Simulation summary

formula  space group  method  photon energy hν at the 1 per micron onset of direct absorption [eV]  theoretical E_onset − E_g [eV]  photon energy hν at the 10 per micron onset of direct absorption [eV]  α_dir(589 nm) [per μm]  ideal PCE at 0.5 μm absorber thickness (direct transitions only) [%]
C₁₃H₁₇N₇O  No. 2  r2SCAN+rVV10 shifted to the HSE06 gap  4.08  0.01  4.11  0.00  0.0